First-principles data

When the Rh interstitial in 4H-SiC (4H polytype, charge +1, spin 1, about C3v symmetry, nucleus: Si with 4 C at 1.86 to 1.95 Å and 1 Rh at 2.57 Å, 2.57 Å from the atom with the most spin, mean of 3 alike) is calculated with PBEsol on HSE06 geometries (remark: the ground state is unsure; the isotropic part lacks core polarization), the isotropic ²⁹Si hyperfine parameter A_iso is -13.7 MHz and the anisotropic HF interaction constant b for ²⁹Si (defined by A∥ = a + 2b) is 0.77 MHz. When Se on O's site in Dy2O3 [Ia-3] is calculated with r2SCAN with HSE06 band edges + a polaron self-interaction correction (remark: a charge may not be stable; such peaks were too low in GaN), the emission maximum assuming radiative electron capture by a center of charge +1 is 2.33 eV. When the recoil ejection of Si(OH) from the surface of α-quartz SiO2(10-10) with 7.6 vicinal silanols per nm² (Si(OH) given 26.13 eV along the outward surface normal as one unit, bound by 3 Si-O bonds, Si 1.35 Å beneath the top atom, 1.31 nm² cell, T = 0 K, one MD run, leaving fragment counted as the kicked atoms and any ligands that stayed on them, without those that detached) is calculated with r2SCAN molecular dynamics, the Δz_frag at t = 60.38 fs is 3.52 angstrom, the Δz_frag at t = 92.8 fs is 4.01 angstrom, the Δz_frag at t = 125.58 fs is 4.52 angstrom and the Δz_frag at t = 152.47 fs is 5.00 angstrom. We ran r2SCAN on an O vacancy near the interface of orthorhombic Hf0.5Zr0.5O2(100) on amorphous SiO2 (3.0 Å from interface 1, on the orthorhombic Hf0.5Zr0.5O2 side) (remark: one site in one model; shallow levels aren't counted; a nearby site is lower; a lower state of another sort isn't counted) and found that its stable charge q for EF at the VBM of orthorhombic Hf0.5Zr0.5O2 is 2 e and its lowest-formation-energy charge state at the CBM of orthorhombic Hf0.5Zr0.5O2 is -2 e. We ran HSE06 ΔSCF on r2SCAN+rVV10 geometries on a C atom (bonded to 3 H and N; C-N 1.45 Å; one of 6 alike) of intact adsorbed Hf(NMe2)4 on Si0.5Ge0.5(100)-(2×1) with the dangling bond of every dimer atom saturated by one Cl (at a coverage of 0.82/nm²) (remark: not checked against measurements; one random arrangement of the alloy; at best metastable, as a reacted form is lower) and found that its C 1s CLS referenced to C bonded to 3 H and N in free Hf(NMe2)4, average of 8 like atoms is 0.10 eV. When a Si dangling bond with three N back-bonds and added CH3 near the Si3N4 interface on the polar faces of GaN (interface 2, GaN (000-1) (N face)/amorphous Si3N4, d = 1.0 Å into the Si3N4) is calculated with HISS (remark: one site in one model; the site was built around H, so may be tight; a lower structure may be missing; not checked against measurements), the passivation reaction energy (negative if exothermic) exchanging atoms with graphite and H2 molecules (Fermi level at mid-gap of GaN) is -0.44 eV and the defect passivation reaction energy from CH4 evolving 1/2 H2, exothermic negative, EF at midgap of GaN is 1.01 eV. We ran HSE06 on r2SCAN geometries on an O atom (of a hydroxyl; neighbours In at 2.27 Å (which has 5 O), In at 2.30 Å (4 O), In at 2.31 Å (5 O); H at 0.985 Å; 0.99 Å from the defect) at an O vacancy holding two H (charge +2; as one H on metal and a hydroxyl; the missing O was bonded to 3 In; nearest metals In at 2.2 Å, In at 2.3 Å, In at 2.4 Å, In at 3.2 Å and In at 3.2 Å) in am-In2O3 (remark: such values missed their lab check; a learned potential made the glass) and found that its oxygen-17 quadrupolar coupling C_Q is -5.23 MHz and its EFG asymmetry parameter η is 0.30. When the gas-phase reaction MoO2(acac)2 + cyclo[NHSiH2NHSiH2] → MoO2(NHSiH2NHSiH2OC(CH3)(CHC(O)(CH3)))(acac) (second reactant: a molecular model of a silazane ring of two Si; surface modeled: silicon nitride; acac: acetylacetonate) is calculated with ωB97X-D3(BJ) (ωB97X-V for some structures) (remark: another of the model's groups binds in the highest saddle, which may lie too low; a structure keeps a stray imaginary mode), the entropy of activation at 298 K and 1 bar (singlet pathway, from separated reactants) is -202.4 J/(mol K) and the change in zero-point energy on going from the free reactants to the singlet transition state is 7.0 kJ mol⁻¹.